First-principles data

According to r²SCAN, Mg₃La₄Ag (P4/mmm) has a lattice constant a of 3.955 Å and a lattice constant c of 15.58 Å.

According to MACE-MPA-0 (machine-learned potential), neutral antisite iridium on the vanadium sublattice in VIr₂Co (P4/mmm) (32-atom supercell, elemental reference states) has a defect formation energy of 2.15 eV.

At the r2SCAN+SOC level, K₂InCl₃ (Immm) shows a volume of 31.7 Å³ per atom.

At the HSE06+D3(BJ) level, nitrogen substituting for oxygen (1-fold site) in AgCrO₃F (C2/m) (dopant: N, 16.7%) shows a calculated gap between filled and empty levels of 1.301 eV, a net spin moment of the cell of 1 μB and a largest spin moment on one atom of 0.513 μB.

At the r²SCAN level, the (001) surface of MoPt6Ni5 (Immm) (5.7 Å film) (remark: doubtful) shows a net moment of 0.37 μB per atom.

According to GGA-PBEsol, the (001) surface of monoclinic NaSbS2 (C2/c) (5.7 Å film) has a surface energy of 0.22 J/m².

According to LDA, Ca₂CuGa₃Al₄ (C222) has a density of states within about 0.4 eV of the Fermi level of 0.279 states/eV per atom.

According to BEEF-vdW, the Ti₃AgS₆(112̄0) surface (R3̄) (5.8 Å thick film) (remark: doubtful: it includes the strain energy of another functional's geometry) has a surface energy of 0.51 J/m².

At the r2SCAN+rVV10 level, the Cs₅CuSb₂(101̄0) surface (R3̄m) (9.2 Å thick film) (remark: doubtful: the result may have an error that comes from the set-up or the analysis) shows an electron affinity of 1.56 eV.

At the r²SCAN level, Ag₅Al₃ (I4mm) shows a lattice constant a of 4.055 Å and a lattice constant c of 16.11 Å.

According to MACE-MPA-0 (machine-learned potential), Sc4Cu4Al4InSn3 (Immm) has a volume of 18.0 Å³ per atom.

At the r²SCAN level, a neutral As vacancy in GaBAs2 (I-42d) (64-atom cell) shows a largest shift of a host atom of 0.517 Å.